Formula, Space group, System, Theory, Remark, Result
the aqueous cleavage of the Si-Ge bond of SiHF2-GeH3 (a cluster model of SiGe) by HF2⁻, -, "3 further explicit waters, etchant at 1 mol/L, associative path", ωB97M-V/C-PCM//B3LYP-D4, this method missed its lab check; the change with temperature is unreliable; ωB97M-V's barriers for Ge and SiGe are far above those from measured etch rates, "log10 of the Eyring rate per bond in s⁻¹ (80 °C, 1 mol/L of etchant) 5.4"
"(benzene)(1,3-cyclohexadiene)ruthenium adsorbed on bare RuAl(110)", -, associative (non-dissociative) adsorption at 1.00 nm⁻², vdW-DF2, "partly dissociated, with a bond stretched by over 18%; at best metastable, as a reacted form is lower in r2SCAN+rVV10", shortest bond from adsorbate Ru to surface Al 2.53 Å
H interstitial in 5:1:3 (In:Ga:Zn) amorphous In-Ga-Zn oxide, -, "O-In1Ga2 sites, averaged", r²SCAN, a learned potential made the glass; not checked against measurements, energy relative to the average O site (charge +1) 0.10 eV
amorphous InGaZnO4, -, "O atom (bonded to 2 In, 1 Ga and 1 Zn; 3.39 Å from the defect) (the higher in coupling of 2 such) at an O vacancy (charge 0; the missing O was bonded to 1 In, 1 Ga and 2 Zn; nearest metals In at 1.7 Å, Zn at 1.9 Å, Zn at 2.1 Å, Ga at 2.6 Å and In at 3.3 Å)", HSE06 on r2SCAN geometries, such values missed their lab check; a learned potential made the glass, quadrupole coupling C_Q of ¹⁷O 2.85 MHz
isolated neutral La–Lu diatomic system, -, "lowest electronic state found, relative to the separated-atom limit", scalar-relativistic PBE0, not checked against measurements, interaction energy (0.9 Å apart) 462.9 eV; interaction energy (1 Å apart) 293.2 eV; interaction energy (1.1 Å apart) 188.4 eV; interaction energy (1.2 Å apart) 123.4 eV; interaction energy (1.3 Å apart) 81.37 eV; interaction energy (1.4 Å apart) 53.60 eV
gaseous Ga(tBu), -, name: (tert-butyl)gallium, r2SCAN-D4//ωB97X-D3(BJ), this method's mean absolute error is over its lab check's limit, vertical ionization energy 7.01 eV
HfZrO4 (hafnium zirconate), "Cmmm, orthorhombic", point defect Er_Hf, r2SCAN with HSE06 band edges, a further charge may be stable; this method missed its lab check, highest stable charge 0.00 e; lowest stable charge -1 e
"hydroxylated ZrO2(-111) in the monoclinic phase, with 4.5 bridging OH/nm²", -, "tricarbonyl(1,3-cyclohexadiene)ruthenium adsorbed, surface cell area 1.33 nm²", transition-state theory on rev-vdW-DF2//r2SCAN+rVV10, not checked against measurements, Arrhenius activation energy of molecular desorption (250 °C) 0.55 eV; log10 of the rate constant of molecular desorption in s⁻¹ (150 °C) 11.7; log10 of the rate constant of molecular desorption in s⁻¹ (250 °C) 13.0
the reaction Ta(CO)3* → Ta(CO)2* + CO* on ε-TaN(10-11), -, -, non-spin-polarized r2SCAN+rVV10//rev-vdW-DF2, the same calculation in rev-vdW-DF2 missed its lab check; these minima needn't be the lowest, forward barrier from the local minimum just before the transition state 0.365 eV; reverse barrier from the local minimum just after the transition state 0.453 eV
"a free-standing (110) film of 4 cation layers cut from cubic (fluorite, Fm-3m) CeO2", -, bare, HSE06 on r2SCAN+rVV10 geometries, not checked against measurements; the k-mesh can miss a band edge, "electron affinity (from the bulk band edge, mean of both faces) 2.65 eV"
bond-breaking step that turns adsorbed HCHO into adsorbed HCO plus hydrogen adatom on Hf/N-terminated HfN(100), -, -, RPBE//rev-vdW-DF2, the program warned about an electronic state, activation barrier from the adsorbed reactant 1.15 eV; energy of the transition state relative to the gas-phase reactant -0.72 eV
isolated neutral Ca–I diatomic system, -, energetically lowest electronic state obtained, scalar-relativistic r2SCAN, -, highest occupied orbital energy (0.6 Å apart) -3.28 eV; highest occupied orbital energy (0.7 Å apart) -3.55 eV; highest occupied orbital energy (0.8 Å apart) -4.77 eV; highest occupied orbital energy (0.9 Å apart) -3.94 eV; highest occupied orbital energy (1 Å apart) -2.74 eV; highest occupied orbital energy (1.1 Å apart) -3.30 eV